Crystal & Symmetry & Case & Theory & Remark & Result \\
\hline
α-cristobalite SiO2(101) surface with 4.9 single silanol groups per nm² & - & C atom (in C12H15HfO; bonded to 3 H and C; one of 2 alike) of the adsorbed product of the step O-Hf(MeCp)2(OMe)* + H2O → O-Hf(MeCp)2(OH)* + MeOH (earlier: Hf(MeCp)2Me(OMe) binds at O-H and loses Me as CH4), coverage = 0.61/nm2 & r2SCAN ΔSCF on r2SCAN+rVV10 geometries & not checked against measurements; the product may have lower forms & core-level C 1s binding-energy shift (relative to C bonded to 3 H and C in gaseous Hf(MeCp)2Me(OMe)) 0.19 eV \\
clean (100) surface of silicon with p(2×2) ordering of buckled dimers & - & C atom (bonded to 3 H and N; one of 8 alike) of intact adsorbed Ti(NMe2)4, coverage = 0.85/nm2 & HSE06 ΔSCF on r2SCAN+rVV10 geometries & not checked against measurements; partly dissociated, with a bond stretched by over 18% & C 1s BE shift, ref. C bonded to 3 H and N in gaseous Ti(NMe2)4, averaged over 8 such atoms -0.12 eV \\
amorphous HfO2 bearing 6.7 fluorine atoms per square nanometer & - & C atom (bonded to 2 H, O and C) of intact adsorbed EtOH, coverage = 0.84/nm2 & r2SCAN ΔSCF on r2SCAN+rVV10 geometries & not checked against measurements; one small patch, and a learned potential made the glass; the surface is metastable, as it has a lower form; a bond of the surface opens & C 1s CLS relative to the free EtOH molecule, C bound to 2 H, O and C 0.22 eV; initial-state part of the C 1s shift (relative to C bonded to 2 H, O and C in gaseous EtOH) 1.32 eV; final-state (screening) part of the C 1s shift (relative to C bonded to 2 H, O and C in gaseous EtOH) -1.10 eV \\
α-Al2O3 & R-3c, rhombohedral & C_Al-Hf_Al complex, charge +2, atom: C with 3 O at 1.30 Å, part of the defect & r2SCAN ΔSCF & such values missed their lab check; less sure, as charge may have moved towards the hole & C 1s core-level binding energy shift relative to substitutional C on the Al site in charge state +1 0.31 eV; final-state relaxation contribution to the C 1s BE shift (reference: C on the Al sublattice at charge +1) 0.05 eV \\
clean Ru(0001) surface & - & C atom (bonded to 3 H and N, and to Ru of the surface; one of 2 alike) of intact adsorbed Ta(NMe2)5, coverage = 0.99/nm2 & RPBE ΔSCF on r2SCAN+rVV10 geometries & not checked against measurements; at best metastable, as a reacted form is lower & C 1s BE shift (adsorbate-free surface WF added, ref. C bonded to 3 H and N in PDMAT gas) -0.61 eV \\